Simulation summary

With PBEsol + Kubo-Greenwood, we obtain for randomly distributed substitutional Mg on Ru sites in ruthenium aluminide (RuAl) in #221 (6% of Ru sites, equivalent to 2.8 per 100 total lattice sites, no thermal vibrations, isotropic average) a residual resistivity ρ<sub>0</sub> of 23.6 μΩ·cm and a concentration-normalised residual resistivity of the defects of 8.3 μΩ cm per % of sites.

Calculations on randomly distributed substitutional Nb on Ti sites in titanium disilicide (TiSi<sub>2</sub>) in #70 (36% of Ti sites, equivalent to 11.9 per 100 total lattice sites, no thermal vibrations, isotropic average) with LDA + Kubo-Greenwood on PBEsol geometries (remark: the extrapolation to zero broadening is over 20% unsure) yield a residual resistivity ρ<sub>0</sub> of 20.4 μΩ·cm and a concentration-normalised residual resistivity of the defects of 1.7 μΩ cm per % of sites.

Calculations on randomly distributed substitutional Mo on Sc sites in scandium trialuminide (Al<sub>3</sub>Sc) in #221 (48% of Sc sites, equivalent to 12.0 per 100 total lattice sites, no thermal vibrations, isotropic average) with LDA + Kubo-Greenwood on PBEsol geometries yield a residual resistivity ρ<sub>0</sub> of 113 μΩ·cm and a concentration-normalised residual resistivity of the defects of 9.4 μΩ cm per % of sites.